Calculated properties

| formula | symmetry | theory | lowest optical phonon at the zone centre (negative if imaginary) [cm⁻¹] |
|---|---|---|---|
| HfVCSi | P4/mmm | PBEsol | -238.3 |